Calculated properties

1. tetragonal LaScAg2F8 (I4/mmm, tetragonal): DFT-r2SCAN (remark: doubtful: the cell and its end members may not have kept one structure) alloy formation enthalpy from the P4/mmm parent compounds LaAgF4 and ScAgF4 14.03 meV/atom